According to optB88-vdW//r²SCAN+rVV10, (cyclopentadienyl)tris(dimethylamido)hafnium adsorbed on a full inhibitor layer of butanoic acid (bound by nPrCOOH + NH2* → C4H7O2* + NH3; 4.3 per nm²) on amorphous Si3N4 surface with 4.3 NH2 nm⁻² and 4.3 NH nm⁻² (1.16 nm² cell) (remark: not checked against measurements; one patch of a glass that a learned potential made; the slab has a lower form) has a molecular adsorption energy, E(surface + molecule) − E(surface) − E(molecule) of -1.17 eV.

According to HSE06-D3(BJ)//r²SCAN+rVV10, (cyclopentadienyl)tris(dimethylamido)hafnium adsorbed on a full inhibitor layer of methanesulfonic acid (bound by MeSO3H + OH* → CH3SO3* + H2O; 4.2 per nm²), less one molecule per cell, on amorphous HfO2 surface with an OH density of 6.7 nm⁻² (1.19 nm² cell) (remark: not checked against measurements; one patch of a glass that a learned potential made; the reference layer relaxed to a lower form) has a molecular adsorption energy, E(surface + molecule) − E(surface) − E(molecule) of -1.05 eV.